DFT results

## clean (-111) facet of monoclinic HfO$_{2}$, reaction Ta(NMe2)5 → Ta(NMe2)4* + NMe2* (dissociative adsorption), 1.31 nm² surface cell
r²SCAN+rVV10 results
Ta–O distance for the bond formed in the reaction, in the product: 1.98 Å
N–Hf distance for the bond formed in the reaction, in the product: 2.10 Å